Calculated properties

According to DFT-HSE06, trigonal Mn1 Te4 Ti1 in P$\bar{3}$m1 (at 1.5 GPa) has a density of states N(E) averaged over approximately E$_F$ ± 0.2 eV of 0.410 states/eV per atom, an electron spin polarization in an energy window around E$_F$ of 71.50 % and a highest spin magnetic moment among all atomic sites of 3.935 Bohr magnetons.